Simulation summary

| Compound | Symmetry | System | Theory | Ionization energy [eV] |
|---|---|---|---|---|
| orthorhombic calcium dichloride (001) surface | Pnnm, orthorhombic | 8.2 Å thick | r²SCAN | 7.5 |
| Al2PAs | R3m | (11-20) surface, 17.7 Å film | HSE06@PBE | 5.9 |
| hafnium zirconium selenide (Hf2ZrSe6) | P-31m, trigonal | two-dimensional structure, 4 layers thick | optB88-vdW | 5.7 |
| TaNO (110) surface | C2/m, monoclinic | 7.4 Å thick | LDA | 6.6 |